Simulation summary

optB88-vdW//rev-vdW-DF2 run on H transfer from adsorbed NH3 to the surface, leaving adsorbed NH2, on Ru(0001) already bearing 1.9 MeCp ligands per square nanometer, surface cell area 1.59 nm² (remark: the same calculation in rev-vdW-DF2 missed its lab check on clean surfaces' barriers; any barrier to entering the layer is left out) finished: saddle-point energy with respect to the gaseous reactant = 0.24 eV